DFT results

* a-InGaZnO (In:Ga:Zn = 1:2:1), O atom (neighbours Ga at 1.81 Å (which has 4 O), Ga at 1.82 Å (4 O), Zn at 1.98 Å (4 O)), defect-free, melt-quenched sample 4, broadened by 1 eV, energy scale aligned to the experimental peak of ZnO: r²SCAN with a full core hole (remark: not checked against measurements; a learned potential made the glass) oxygen K-edge photoabsorption cross section at peak 1 of 2 1.30 Mb, maximum cross-section σ$_{max}$ of O K-edge absorption peak 2 of 2 0.61 Mb
* a-InGaZnO (In:Ga:Zn = 4:1:1), O atom (neighbours In at 2.10 Å (which has 5 O), In at 2.19 Å (6 O), In at 2.27 Å (6 O), In at 2.33 Å (6 O)), defect-free, melt-quenched sample 2, broadened by 1 eV, energy scale aligned to the experimental peak of ZnO: r²SCAN with half a core hole (remark: not checked against measurements; a learned potential made the glass) oxygen K-edge photoabsorption cross section at peak 1 of 2 1.23 Mb, maximum cross-section σ$_{max}$ of O K-edge absorption peak 2 of 2 0.88 Mb
* a-InGaZnO$_{4}$, O atom (neighbours Ga at 1.87 Å (which has 4 O), Ga at 1.93 Å (4 O), Ga at 1.93 Å (4 O)), defect-free, melt-quenched sample 3, broadened by 1 eV, energy scale aligned to the experimental peak of ZnO: r²SCAN with a full core hole (remark: not checked against measurements; a learned potential made the glass) oxygen K-edge photoabsorption cross section at peak 1 of 3 1.38 Mb, maximum cross-section σ$_{max}$ of O K-edge absorption peak 2 of 3 0.56 Mb, O K-edge XANES peak cross-section (peak 3 of 3) 0.41 Mb
* a-InGaZnO (In:Ga:Zn = 1:3:2), O atom (neighbours Ga at 1.87 Å (which has 4 O), Zn at 2.00 Å (5 O), In at 2.12 Å (5 O)), defect-free, melt-quenched sample 1, broadened by 1 eV, energy scale aligned to the experimental peak of ZnO: LAK with a full core hole on r²SCAN geometries (remark: not checked against measurements; a learned potential made the glass) oxygen K-edge photoabsorption cross section at peak 1 of 3 1.14 Mb, maximum cross-section σ$_{max}$ of O K-edge absorption peak 2 of 3 0.58 Mb, O K-edge XANES peak cross-section (peak 3 of 3) 0.75 Mb
* a-InGaZnO (In:Ga:Zn = 1:1:4), O atom (neighbours Zn at 1.90 Å (which has 4 O), Zn at 1.90 Å (4 O), In at 2.10 Å (5 O)), defect-free, melt-quenched sample 1, broadened by 1 eV, energy scale aligned to the experimental peak of ZnO: LAK with a full core hole on r²SCAN geometries (remark: not checked against measurements; a learned potential made the glass) oxygen K-edge photoabsorption cross section at peak 1 of 3 0.88 Mb, maximum cross-section σ$_{max}$ of O K-edge absorption peak 2 of 3 0.74 Mb, O K-edge XANES peak cross-section (peak 3 of 3) 0.46 Mb
* amorphous In-Ga oxide (In:Ga = 1:1), O atom (of a hydroxyl; neighbours In at 2.18 Å (which has 6 O), In at 2.22 Å (6 O), In at 2.38 Å (7 O); H at 0.980 Å; 0.98 Å from the defect) at interstitial H (charge +1; as a hydroxyl; nearest metals In at 2.6 Å, In at 2.7 Å, In at 2.7 Å, In at 3.0 Å and Ga at 3.0 Å), 1 eV broadening, energy scale calibrated to ZnO's measured peak: r²SCAN with half a core hole (remark: not checked against measurements; a learned potential made the glass; includes a lasting rearrangement of the glass) oxygen K-edge photoabsorption cross section at peak 1 of 2 0.91 Mb, maximum cross-section σ$_{max}$ of O K-edge absorption peak 2 of 2 1.67 Mb
* a-InGaZnO (In:Ga:Zn = 4:2:3), O atom (neighbours Zn at 1.89 Å (which has 4 O), Zn at 1.96 Å (4 O), In at 2.05 Å (4 O), In at 2.62 Å (6 O); 1.84 Å from the defect) at an O vacancy (charge +2; the missing O was bonded to 2 In, 1 Ga and 1 Zn; nearest metals Zn at 2.0 Å, In at 2.2 Å, Ga at 2.3 Å, In at 2.6 Å and Zn at 3.1 Å), 1 eV broadening applied, energy calibrant: measured ZnO peak: r²SCAN with half a core hole (remark: not checked against measurements; a learned potential made the glass) oxygen K-edge photoabsorption cross section at peak 1 of 3 0.90 Mb, maximum cross-section σ$_{max}$ of O K-edge absorption peak 2 of 3 1.10 Mb, O K-edge XANES peak cross-section (peak 3 of 3) 0.75 Mb
* amorphous In-Ga-Zn oxide (In:Ga:Zn = 1:3:6), O atom (neighbours Ga at 1.85 Å (which has 4 O), Zn at 2.01 Å (4 O), Zn at 2.04 Å (3 O), Zn at 2.29 Å (4 O); 3.11 Å from the defect) at an O vacancy (charge 0; the missing O was bonded to 1 In and 2 Zn; nearest metals Zn at 1.6 Å, Zn at 1.7 Å, In at 1.9 Å, Zn at 3.0 Å and Zn at 3.0 Å), 1 eV broadening, energy scale calibrated to ZnO's measured peak: LAK with a full core hole on r²SCAN geometries (remark: not checked against measurements; a learned potential made the glass) oxygen K-edge photoabsorption cross section at peak 1 of 3 1.00 Mb, maximum cross-section σ$_{max}$ of O K-edge absorption peak 2 of 3 1.00 Mb, O K-edge XANES peak cross-section (peak 3 of 3) 0.52 Mb
* a-In$_{2}$O$_{3}$, O atom (neighbours In at 2.04 Å (which has 5 O), In at 2.07 Å (5 O), In at 2.16 Å (5 O); 2.89 Å from the defect) at an O vacancy (charge 0; the missing O was bonded to 4 In; nearest metals In at 1.6 Å, In at 2.1 Å, In at 2.1 Å and In at 2.7 Å), 1 eV broadening applied, energy calibrant: measured ZnO peak: r²SCAN with half a core hole (remark: not checked against measurements; a learned potential made the glass; it may ionize in a larger cell) oxygen K-edge photoabsorption cross section at peak 1 of 3 1.10 Mb, maximum cross-section σ$_{max}$ of O K-edge absorption peak 2 of 3 0.80 Mb, O K-edge XANES peak cross-section (peak 3 of 3) 0.47 Mb
* a-InGaZnO (In:Ga:Zn = 1:1:2), O atom (neighbours Ga at 1.86 Å (which has 4 O), Zn at 1.99 Å (4 O), In at 2.17 Å (4 O), Zn at 2.21 Å (5 O); 3.74 Å from the defect) at an O vacancy (charge 0; the missing O was bonded to 2 In and 2 Zn; nearest metals Zn at 1.7 Å, In at 1.8 Å, In at 2.5 Å, Zn at 2.6 Å and Zn at 3.5 Å), 1 eV broadening applied, energy calibrant: measured ZnO peak: r²SCAN with half a core hole (remark: not checked against measurements; a learned potential made the glass) X-ray absorption cross section at the single peak of the oxygen K edge 1.36 Mb
* amorphous Ga2O3, O atom (neighbours Ga at 1.87 Å (which has 5 O), Ga at 1.96 Å (5 O), Ga at 1.97 Å (5 O)), defect-free, quenched sample 2, 1 eV broadening, energy scale calibrated to ZnO's measured peak: r²SCAN with half a core hole (remark: not checked against measurements; a learned potential made the glass) oxygen K-edge photoabsorption cross section at peak 1 of 4 1.26 Mb, maximum cross-section σ$_{max}$ of O K-edge absorption peak 2 of 4 0.86 Mb, O K-edge XANES peak cross-section (peak 3 of 4) 0.97 Mb, O K-edge XAS intensity at the top of peak 4 of 4 (as a cross section) 0.62 Mb